[PBEsol ΔSCF on r2SCAN+rVV10 geometries] α-cristobalite SiO2(101) with 4.9 Q³ silanols/nm², C atom (in C7H15N2, which has no bond to the surface; bonded to 3 H and N; one of 2 alike) of reacted N,N'-dimethyl-2,4-pentanediimine (enamine) (turned into C7H15N2 (with H from the slab, with no bond to the surface)), coverage 0.61 per nm² (remark: not checked against measurements; other products may be lower): core-level C 1s binding-energy shift (relative to C bonded to 3 H and N in gaseous Hnacnac, 1.45 Å from its heavy neighbour) = 1.00 eV
[HSE06 ΔSCF on r2SCAN+rVV10 geometries] Si(100)-(2×1), with one OH and one H on each dimer, and every OH on the same side of the row, C atom (in C5H9N2, which has no bond to the surface; bonded to H and 2 N) of reacted 1,3-dimethylimidazol-2-ylidene (turned into C5H9N2 (with H from the slab, with no bond to the surface)), coverage 0.85 per nm² (remark: not checked against measurements; other products may be lower; less sure, as electrons probably drifted into a level that the hole pulls down): core-level C 1s binding-energy shift (relative to C bonded to 2 N in gaseous IMe) = 1.84 eV
[HSE06 ΔSCF on r2SCAN+rVV10 geometries] hydroxylated monoclinic HfO2(-111), with 2.3 terminal OH and 2.3 bridging OH per nm², C atom (in C6H16HfN2; bonded to 3 H and C; C-C 1.53 Å) of the adsorbed product of the step O-H* + O-Hf(NEtMe)3* → (O)2Hf(NEtMe)2* + HNEtMe (earlier: Hf(NEtMe)4 binds at O-H and loses NEtMe as HNEtMe), coverage 0.76 per nm² (remark: not checked against measurements; the product may have lower forms): shift in C 1s binding energy from that of C bonded to 3 H and another C in tetrakis(ethylmethylamino)hafnium vapour = -0.57 eV
[RPBE ΔSCF on r2SCAN+rVV10 geometries] O-precovered Ru(0001) (0.25 ML, hcp sites, 2×2), C atom (bonded to H and 2 C) of intact adsorbed Pt(MeCp)Me3, coverage 0.99 per nm² (remark: not checked against measurements; partly dissociated, with a bond stretched by over 18%): core-level C 1s binding-energy shift (relative to C bonded to H, 2 C and Pt in gaseous Pt(MeCp)Me3, 1.42, 1.43 and 2.33 Å from its heavy neighbours, after adding the adsorbate-free surface's work function) = -1.61 eV
[RPBE ΔSCF on r2SCAN+rVV10 geometries] Mo(110), with half a layer of O in threefold hollows (2×1), C atom (bonded to 2 O and C) of intact adsorbed EtCOOH, coverage 0.89 per nm² (remark: not checked against measurements): ΔBE (C 1s, adsorbate-free surface WF added) vs. C bonded to 2 O and C in EtCOOH gas = -2.45 eV
[r2SCAN ΔSCF on r2SCAN+rVV10 geometries] amorphous Al2O3 with 7.2 OH groups/nm², C atom (in C2H4O; bonded to 3 H and C) of reacted MeCHO (bonded to the surface, from which H2O came loose), coverage 0.90 per nm² (remark: not checked against measurements; one small patch, and a learned potential made the glass; the surface is metastable, as it has a lower form; other products may be lower): core-level C 1s binding-energy shift (relative to C bonded to 3 H and C in gaseous MeCHO) = -1.64 eV, initial-state part of the C 1s shift (relative to C bonded to 3 H and C in gaseous MeCHO) = -0.48 eV, final-state (screening) part of the C 1s shift (relative to C bonded to 3 H and C in gaseous MeCHO) = -1.16 eV